According to AMSET in r2SCAN with spin-orbit coupling, rhombohedral GaGeSe in R-3m (temperature: 300, carriers: electrons, doping: 19) has an n-type carrier mobility at 300 K computed with AMSET of 1027 cm²/Vs, a Seebeck coefficient calculated with AMSET at 300 K and an electron concentration of 10¹⁹ cm⁻³ of -95 μV/K and an AMSET power factor at 300 K and optimal electron doping of 8.8 μW/(cm K²).